r2SCAN+rVV10//rev-vdW-DF2 predicts that the decomposition of the BO adsorbate to B and O adatoms on ruthenium (0001) (remark: the same calculation in rev-vdW-DF2 missed its lab check) has an activation energy from the adsorbed reactant of 1.99 eV.
rev-vdW-DF2 gives transfer of C2H5 from adsorbed Mo(C2H5) to the Mo(110) surface, leaving a Mo adatom (remark: this method missed its lab check) an activation energy from the adsorbed reactant of 0.15 eV.